trigonal AlBP2 (space group P3m1) / DFT-r2SCAN (remark: doubtful: the result may have an error that comes from the set-up or the analysis) / mean first-shell distance ⟨R⟩ for the P site 2.162 angstrom